crystal  symmetry  system  functional  length of the shortest Si–N bond at the defect center [Å]
beta-Si3N4  P63/m  germanium-silicon pair (Ge_{Si}–Si_{N}), defect charge +3, Cs point symmetry  HSE06 at r2SCAN's lattice  1.662